DFT results

PET-OMAD-S (machine-learned potential) run on ordered Sr0.5Ca0.5MgCu2 in P4/mmm, ε_[100] = -1%, uniaxial finished: strain energy per atom = 0.208 meV/atom, uniaxial normal stress (compression negative) = -0.324 GPa
MACE-MPA-0 (machine-learned potential) run on Ta2RuPt in Cmmm, -1.6% uniaxial strain along [001] (remark: doubtful) finished: strain energy per atom = 1.800 meV/atom, uniaxial normal stress (compression negative) = -2.144 GPa